Simulation summary

According to r2SCAN meta-GGA, hexagonal Rb2TiSi3O9 (space group P63/m, No. 176) has an average self-force constant of Rb of 39 N/m, an average self-force constant of Ti of 364 N/m, an average self-force constant of Si of 738 N/m and an average self-force constant of O of 323 N/m.

At the HSE06 + SOC level, p-type carriers in wurtzite-derived Mg2SbN3 shows a Seebeck coefficient (1e+18 cm⁻³ doping, 300 K) of 548 uV/K, a Seebeck coefficient (1e+19 cm⁻³ doping, 300 K) of 351 uV/K, a Seebeck coefficient (1e+20 cm⁻³ doping, 300 K) of 167 uV/K and a Seebeck coefficient (1e+21 cm⁻³ doping, 300 K) of 60 uV/K.

At the r2SCAN meta-GGA level, orthorhombic BaYCuO3 (space group Cmcm, No. 63) (remark: without LO-TO splitting) shows a highest-frequency Γ mode without LO–TO splitting of 661 cm^-1.

According to r2SCAN meta-GGA, monoclinic Rb2U2O7 (space group P21/c, No. 14) has an average self-force constant of Rb of 46 N/m, an average self-force constant of U of 667 N/m and an average self-force constant of O of 173 N/m.

At the r2SCAN+U level, NaCo(SO4)F·2H2O (space group P21/m) shows a Na a-axis RMS displacement at 298 K of 0.123 angstrom, an rms displacement u_rms of Na along [010] at T = 298 K of 0.195 angstrom, a u_rms,∥c(Na, 298 K) of 0.129 angstrom, a Co a-axis RMS displacement at 298 K of 0.098 angstrom, an rms displacement u_rms of Co along [010] at T = 298 K of 0.088 angstrom and a u_rms,∥c(Co, 298 K) of 0.094 angstrom.

At the r2SCAN + SOC level, tetragonal Cd2SnSiAs4 (space group I-4, No. 82) (remark: The undoped crystal's own electrons and holes change the coefficient by 10 μV/K or more up to 10¹⁸ per cm³ at 600 K and up to 10¹⁹ at 900 K, and the second set's often at heavier doping and lower temperature too. Those values hang on the gap, and on giving electrons and holes the same relaxation time. r2SCAN usually makes a gap too narrow. HSE06 gives these bands a gap of 0.89 eV) shows a S (undoped, 300 K) of -701 uV/K, a S (undoped, 600 K) of -335 uV/K and a S (undoped, 900 K) of -216 uV/K.

At the r2SCAN meta-GGA level, PtSiSb (space group P21/c) shows a Pt RMS displacement per axis at 0 K of 0.028 angstrom, a Si RMS displacement per axis at 0 K of 0.046 angstrom and a Sb RMS displacement per axis at 0 K of 0.033 angstrom.

At the r2SCAN+rVV10 and r2SCAN level, monoclinic Ag2CdSiTe3Se (space group Cm, No. 8) shows a second-order elastic constant C11 of 68.4 GPa, a second-order elastic constant C12 of 30.7 GPa, a second-order elastic constant C13 of 40.2 GPa, a second-order elastic constant C22 of 72.5 GPa, a second-order elastic constant C23 of 40.8 GPa and a second-order elastic constant C33 of 56.6 GPa.